r2SCAN+rVV10 predicts that a surface O atom (bonded to 3 In, and to Hf of the adsorbate; 0.3 Å below the adsorbate-free surface's top heavy atom) beside intact adsorbed Hf(NEtMe)4 on bare bixbyite In2O3(111) (coverage 0.56 per nm²) has a min. O-In bond distance of 2.18 Å, a longest O–In bond length of 2.25 Å and a surface–adsorbate O–Hf bond length of 2.19 Å.